Calculated properties

| crystal | space group | functional | density of states at the Fermi energy [per eV per atom] |
|---|---|---|---|
| Ca<sub>3</sub>Mg<sub>9</sub>Rh<sub>2</sub> | Immm, orthorhombic | r2SCAN meta-GGA | 0.53 |
| HfZrGa<sub>2</sub> | Amm2, orthorhombic | r2SCAN meta-GGA | 0.50 |
| Mg<sub>4</sub>AuBi | P4/mmm, tetragonal | r2SCAN meta-GGA | 0.32 |
| SrRh2InSi | P4/nmm | r2SCAN meta-GGA | 0.39 |
| TlNiRu<sub>2</sub>O<sub>8</sub> | C2/m, monoclinic | r2SCAN+U | 0.29 |
| Nb<sub>3</sub>CSb | Cmcm, orthorhombic | r2SCAN meta-GGA | 0.50 |
| CrZr<sub>3</sub>Se<sub>8</sub> | R-3m, rhombohedral | r2SCAN+rVV10 | 0.37 |
| Y<sub>6</sub>Sn<sub>2</sub>ON | Fm-3m, cubic | r2SCAN meta-GGA | 0.65 |
| CeNi | Cmcm | r2SCAN meta-GGA | 1.93 |
| Au<sub>4</sub>InSb | Cm, monoclinic | r2SCAN meta-GGA | 0.26 |
| CuAgSn | Immm, orthorhombic | r2SCAN meta-GGA | 0.36 |
| CoPt<sub>4</sub>Cu<sub>2</sub> | Cmmm, orthorhombic | r2SCAN meta-GGA | 0.69 |
| TaVMn2Ir2Al2 | P-4m2 | r2SCAN meta-GGA | 0.043 |
| VNiRhZn | P4mm, tetragonal | r2SCAN meta-GGA | 0.70 |
| LaIrGe | I4<sub>1</sub>md, tetragonal | r2SCAN meta-GGA | 0.38 |
| AgAuZn | Imm2 | r2SCAN meta-GGA | 0.25 |
| CaNi9Si3 | C2/m | r2SCAN meta-GGA | 0.53 |
| Y<sub>3</sub>Au<sub>2</sub>Al<sub>9</sub> | Immm, orthorhombic | r2SCAN meta-GGA | 0.24 |
| Y<sub>3</sub>MgSc<sub>3</sub>Se<sub>8</sub> | R-3m, rhombohedral | r2SCAN meta-GGA | 0.29 |
| Y<sub>2</sub>WMnSi<sub>2</sub>C | Cm, monoclinic | r2SCAN meta-GGA | 0.43 |
| La<sub>5</sub>Al<sub>2</sub>Ge<sub>2</sub> | Cmce, orthorhombic | r2SCAN meta-GGA | 0.51 |
| Hf10NbAlSb4 | I422 | r2SCAN meta-GGA | 0.76 |
| Pd<sub>2</sub>CuGa | Fm-3m, cubic | r2SCAN meta-GGA | 0.40 |
| SrIrAl<sub>5</sub> | P4/mmm, tetragonal | r2SCAN meta-GGA | 0.28 |